Cd2YBiO4Br2 (#6) by MACE-MPA-0 (machine-learned potential) (remark: doubtful: the cell and its end members may not have kept one structure) → enthalpy of mixing ΔH_mix from the P21/m end members CdBiO2Br and CdYO2Br 2.744 meV atom⁻¹